Calculations on Ni2GeSi in Pmc21 with PBE yield a cell volume per atom of 13.0 Å³ per atom.
Calculations on P substituting for Sb (site 2 of 2) in Ga3AsSb2 in P3m1 (1 in 8) with PBEsol yield a substitution energy of -0.39 eV.
With PBEsol, we obtain for the (1 0 0) surface of NbSiAs in #129 (6.9-Å-thick slab) a mean density of states in a window of roughly ±0.2 eV centred on EF of 0.587 states/eV per atom.
Calculations on the (1 0 1) surface of cupric oxide in #131 (10.2-Å-thick slab) with PBE+D3(BJ) (remark: doubtful: it includes the strain energy of another functional's geometry) yield a specific surface energy of 0.98 J/m2.
With rVV10, we obtain for a sheet of GeBiSbTe4 in R3m (1 layer) an average distance from each atom to its closest neighbor of 3.036 Å, a vertical distance between the top and bottom atoms of 11.43 Å and a unit-cell edge length a of 4.339 Å.
With PBE+D3(BJ), we obtain for Al substituting for Mo (site 1 of 3) in NbMo3S8 in Pmm2 (1 in 6) a substitution energy of 3.14 eV.
With revTPSS, we obtain for a C-on-N substitution (next to 4 Hf and 2 Ti) in Hf2ZrTiN4 in #47 (x_C = 25%) a mean density of states in a window of roughly ±0.4 eV centred on EF of 0.308 states/eV per atom.
Calculations on an ultrathin sheet of In4Se3S in #8 (number of layers: 2) with HSE06@PBE yield a calculated electronic band gap of 1.82 eV.
Calculations on InGa2Al3N6 in #157 with LDA yield a formation energy referenced to the P3m1 phases of GaAlN2 and InAlN2 of -7.425 meV/atom.
Calculations on the (1 1 0) surface of TmZn in #221 (4.9-Å-thick slab) with r²SCAN yield a magnetic moment of 0.62 μB/atom.
Calculations on the (1 1 1) surface of face-centered cubic silver (4.7-Å-thick slab) with SCC-DFTB (tight binding) yield a specific surface energy of 1.03 J/m2. In experiments on Ag (Fm-3m), the mean surface energy is 1.13 J/m² (solid-vapor interface).
With LDA, we obtain for an ultrathin sheet of yttrium bromide in #12 (number of layers: 2) an electron affinity of 3.90 eV.
With PBEsol, we obtain for zirconium disulfide in #14 a cell volume per atom of 19.8 Å³ per atom.
With PBEsol, we obtain for the (11-20) surface of NbVN2 in #156 (4.6-Å-thick slab) a mean density of states in a window of roughly ±0.2 eV centred on EF of 0.488 states/eV per atom.
With PBEsol, we obtain for a Pb-on-Al substitution (next to 4 As) in InAl2As2Sb in #44 (1 out of 10) (remark: doubtful) a net spin magnetization integrated over the cell of 0.179 μB and a largest local magnetic moment (spin contribution) of 0.015 μB.
With RPBE, we obtain for a neutral Ir-on-Ge antisite defect (4-fold site) in LaIrGe3 in #107 (supercell size: 25 atoms) a mean density of states in a window of roughly ±0.4 eV centred on EF of 0.354 states/eV per atom.